DFT results

When H_i near the a-La2O3/a-SiO2 interface (site in a-SiO2 at 2.4 Å from interface no. 1, bound to 1 O in the +1 state and to 1 Si in the -1 state) is calculated with HSE06 (remark: one site in one model), the net spin moment (charge state +1) is 0.00 μB, the length of the H atom's shortest bond, to O (charge state +1) is 0.970 Å and the intrinsic atomic orbital (IAO) charge of the H atom (charge state +1) is 0.46 e.

When H loss from Si3H8* to give SiH3SiH2SiH2* and H* on the Si-terminated (111) facet of CoSi2 already carrying 9.0 Cl adatoms per nm² (supercell area of 1.12 nm²) is calculated with RPBE//rev-vdW-DF2 (remark: the surface itself rearranges; the layer rearranges into a higher form than its reference, and a lower one may exist; may include a further rebuilding of the surface; a lower path may have been missed; the reactant is unbound in this method, so this means little), the activation barrier from the adsorbed reactant is 3.01 eV.

We ran PBEsol ΔSCF on r²SCAN+rVV10 geometries on a Si atom (in Cl3Si; bonded to 3 Cl, and to Ga of the surface) of the adsorbed product of the step Si2Cl6 → SiCl3* + SiCl3* (SiCl3 = trichlorosilyl) on bare GaAs(110) surface (adsorbate coverage of 0.74 per nm²) (remark: not checked against measurements; the product may have lower forms) and found that its core-level Si 2p3/2 binding-energy shift (relative to Si bonded to 3 Cl and Si in gaseous Si2Cl6) is -2.24 eV.

We ran r²SCAN+rVV10 on the etch step (*N)2(*NH)SiF + HF(g) → (*N)2SiF2···*NH2 (HF adding across the Si-N back bond (to *NH); biaxially strained by -2%) on (0001) face of beta-Si3N4 carrying 6.0 NH2 and 6.0 NH groups per square nanometer (cell area 1.44 nm²) (remark: not checked against measurements) and found that its adsorption energy before reaction (negative if bound) is -0.83 eV.

We ran r²SCAN ΔSCF on r²SCAN+rVV10 geometries on a Ta atom (in a molecule with no bond to the surface; bonded to 5 N) of intact adsorbed Ta(NMe2)5 on bare NiAl(110) surface (adsorbate coverage of 1.08 per nm²) (remark: not checked against measurements; a charge-transfer final state, so the main line may lie higher; less sure for a transition metal in a compound) and found that its core-level Ta 4f7/2 binding-energy shift (relative to Ta bonded to 5 N in gaseous Ta(NMe2)5, after adding the adsorbate-free surface's work function) is -0.28 eV and its final-state (screening) part of the Ta 4f7/2 shift (relative to Ta bonded to 5 N in gaseous Ta(NMe2)5, after adding the adsorbate-free surface's work function) is -1.07 eV.

We ran r2SCAN on an O atom (bonded to 3 Ga; 2.94 Å from the defect) at interstitial H (charge -1; as H on metal; nearest metals Ga at 1.6 Å, In at 2.1 Å, Ga at 3.0 Å, Ga at 3.0 Å and Ga at 3.3 Å) in In-Ga-O in the amorphous phase (In:Ga at. ratio 1:5) (remark: such values missed their lab check; a learned potential made the glass; usually not the lowest form at this charge) and found that its quadrupole coupling C_Q of ¹⁷O is 5.21 MHz and its field-gradient asymmetry η is 0.16.

When an O atom (bonded to 1 In, 1 Ga and 2 Zn at 1.90 to 2.18 Å) in amorphous In-Ga-Zn-O (In:Ga:Zn = 3:2:1) (undefected host, quenched structure no. 7) is calculated with r2SCAN (remark: such values missed their lab check; a learned potential made the glass), the quadrupole coupling C_Q of ¹⁷O is 1.58 MHz and the field-gradient asymmetry η is 0.69.

When the wet-etch step in which aqueous HF2⁻ breaks the In-O bond of In(OH)2(H2O)-OZn(OH)(H2O)2 (cluster model of an IGZO- or ITO-type oxide of In, Ga, Zn or Sn) (extra explicit H2O: 3, etchant: 1 mol/L, path: alternative to lowest found, mechanism: metal binds incoming group first) is calculated with LC-ωPBE-D3(BJ)/SMD//B3LYP-D4 (remark: this method missed its lab check; the metal has fewer neighbors than in many solids, so may react far more easily than its film; the metal may hold too few waters; ωB97M-V's barriers on metals are below measured ones; forms with a further bridge, which can be much lower, were left out), the Gibbs energy barrier at 25 °C (largest rise from the reactants or any minimum reached first) is 29.1 kJ/mol.

We ran r2SCAN on the V_Si–Cl complex in zirconium disilicide (Cmcm) (lowest-energy Si site, Cl coordinated by 10 Si and 4 Zr, vacancy formation energy included, Cl referenced to Cl2 gas and Si to the pure element) (remark: not checked against measurements) and found that its solution energy (without zero-point energy) is 1.05 eV and its solution energy (with zero-point energy) is 1.07 eV.

When the reaction Si-Si + H2 → Si-H + H-Si of one molecule with one Si-Si bond in non-crystalline SiOₓ of composition x = 1.5 (Si44O66 cell) (at one 2.41 Å bond picked as typical, with the attacked Si bonded to 4 Si, and the leaving Si to 2 O and 2 Si at angles of 102°, 110° and 118° to the bond) is calculated with rev-vdW-DF2 on r²SCAN+rVV10 geometries (remark: not checked against measurements; the glass is a bond-switching model), the energy of the molecule beside the bond before it reacts (relative to the free gas and the empty glass) is -0.16 eV.

When a silicon dangling bond back-bonded to three silicon atoms near the interface of SiO2 with Si(001) (0.7 Å into the Si from interface 2, total charge +1, reaction: Si-H → bare Si + H on a nearby anion) is calculated with r2SCAN (remark: one path at one site in one model; the same calculation in HSE06 missed its lab check), the reverse barrier is 0.23 eV.

We ran r²SCAN molecular dynamics on the C primary knock-on atom (PKA) in silicon carbide (P63mc) (4H polytype, PKA on one of the inequivalent sites with 4 Si nearest neighbors, 192-atom supercell at 0 K, recoil along [0.01 0.04 -0.05 1], 69° from the direction to a bonded neighbor, impact parameter 0.1 Å with the Si atom 3.1 Å ahead, single trajectory at a PKA energy of 67.5 eV) and found that its time of the highest potential energy is 51.4 fs, its distance of the struck atom from its site (at the highest potential energy) is 1.75 Å, its closest C-C approach in the cell is 1.26 Å, its closest C-Si approach in the cell is 0.98 Å and its closest Si-Si approach in the cell is 1.91 Å.

When the Ru_Ge defect in tetragonal germania (spin magnetic moments of 2 and 1 μB in charge states 0 and -1, respectively) is calculated with HISS (remark: such values missed their lab check), the vertical emission energy if radiative (electron capture at charge 0) is 0.90 eV, the vertical photoionization energy (electron release from charge -1) is 2.54 eV, the vertical emission energy if radiative (hole capture at charge -1) is 2.50 eV and the vertical photoionization energy (hole release from charge 0) is 4.14 eV.

When AlN in the NaCl (B1) structure containing 8.33% boron and 8.33% yttrium on the metal sites (zero pressure, one Al40B4Y4N48 SQS) is calculated with r²SCAN+rVV10 (remark: this method missed its lab check), the energy relative to the wurtzite phase is 336.8 meV per formula unit.

We ran r2SCAN on an In atom (bonded to 6 O at 2.09 to 2.44 Å) in amorphous In-Zn oxide (In:Zn = 1:5) (defect-free, quenched sample 6) (remark: such values missed their lab check, which had only other elements; a learned potential made the glass) and found that its quadrupole coupling C_Q of ¹¹⁵In is 156 MHz and its field-gradient asymmetry η is 0.84.

When an O atom (bonded to 3 In and 1 Ga; 3.48 Å from the defect) at interstitial H (charge +1; as a hydroxyl; nearest metals In at 2.5 Å, In at 2.7 Å, Ga at 2.7 Å, In at 2.7 Å and In at 2.9 Å) in In-Ga-O in the amorphous phase (In:Ga at. ratio 2:1) is calculated with r2SCAN (remark: such values missed their lab check; a learned potential made the glass), the quadrupole coupling C_Q of ¹⁷O is 2.49 MHz and the field-gradient asymmetry η is 0.53.

We ran r2SCAN on an O atom (bonded to 2 In and 2 Zn; 2.90 Å from the defect) at interstitial H (charge +1; as a hydroxyl; nearest metals Zn at 2.4 Å, Zn at 2.4 Å, Zn at 2.5 Å, Zn at 2.6 Å and In at 2.6 Å) in In-Zn-O in the amorphous phase (In:Zn at. ratio 1:2) (remark: such values missed their lab check; a learned potential made the glass) and found that its quadrupole coupling C_Q of ¹⁷O is -2.36 MHz and its field-gradient asymmetry η is 0.55.

When the reaction acac* + CH3OH* → Hacac* + CH3O* on Rh(100) (Hacac: acetylacetone (enol), acac: acetylacetonate) is calculated with harmonic transition-state theory on optB88-vdW//rev-vdW-DF2 (remark: the same calculation in rev-vdW-DF2 missed its lab check on barriers; close to its periodic image, so may depend on the cell's size), the log10 of the backward rate constant in s⁻¹ (300 °C, per site at unit coverages) is 9.5.

We ran HSE06 on Ga vacancy (V_Ga) near the heterojunction of pseudomorphic Al0.5Ga0.5N with GaN(0001) (Al0.5Ga0.5N side of interface 2, which is the N-polar (000-1) face of GaN, 3.5 Å in, 4 N nearest neighbours) (remark: one site in one model; a metastable level; a broken-symmetry spin state; this method missed its lab check) and found that its vertical level above valence band of GaN (charge +1 to 0) is 0.91 eV, its relaxation energy after the vertical transition (charge +1 to 0) is 0.39 eV, its vertical level above valence band of GaN (charge 0 to +1) is 0.14 eV, its relaxation energy after the vertical transition (charge 0 to +1) is 0.38 eV and its mass-weighted displacement ΔQ between the charge states (+1/0) is 1.3 amu^½ Å.

We ran PBEsol on HSE06 geometries on Zn_Al–Mg_Al in α-aluminum oxide (R-3c) (charge -1, spin 1/2, about C1 symmetry, nucleus: Mg with 6 O at 1.93 to 2.09 Å, part of the defect, 1.98 Å from the atom with the most spin) (remark: HSE06, which gave the structure, may spread the hole too far) and found that its net spin on the atom (in its Voronoi cell) is 0.000 electrons.

When an O vacancy with added 2 F near the interface of monoclinic HfO2(001) on amorphous SiO2 (1.5 Å into the monoclinic HfO2 from interface 1) is calculated with HSE06 (remark: one site in one model; shallow levels aren't counted), the stable charge with the Fermi level at the VBM of monoclinic HfO2 is 0.00 e and the stable charge with the Fermi level at the CBM of monoclinic HfO2 is -1 e.

We ran optB86b-vdW on a bilayer of H-MoSTe (Te-Mo-S from the bottom) on H-MoSTe (S-Mo-Te from the bottom) in AbA AbA stacking (sites labeled bottom to top, uppercase for anions and lowercase for cations) (remark: not checked against measurements; sensitive to the choice of valence shells) and found that its energy relative to AbA BcB stacking is 66.86 meV per unit cell and its interlayer spacing between the facing atomic planes is 4.180 Å.

We ran r2SCAN on an O atom (bonded to 1 In and 3 Zn; to 1 In and 2 Zn without the defect; 3.81 Å from the defect) at interstitial H (charge -1; as a hydroxyl; nearest metals Zn at 2.4 Å, Zn at 2.4 Å, Zn at 2.4 Å, Ga at 2.6 Å and In at 2.7 Å) in amorphous In-Ga-Zn-O (In:Ga:Zn = 1:3:2) (remark: such values missed their lab check; a learned potential made the glass; metals trap two of the electrons, and in HSE06 such forms are almost never as stable as charge +1; includes a lasting rearrangement of the glass) and found that its quadrupole coupling C_Q of ¹⁷O is -2.96 MHz and its field-gradient asymmetry η is 0.82.

We ran r2SCAN on Ni migration by the vacancy mechanism in RhSi (Pnma) (on Si's site, paired with a vacancy of Si, axes b < a < c) (remark: not checked against measurements; activation energies built on it missed their lab check) and found that its migration barrier (along [010]) is 0.56 eV, its upper bound on the migration barrier (in all three dimensions) is 1.70 eV and its top of the highest hop in which the guest moves (above the lowest guest-vacancy pair) is 0.36 eV.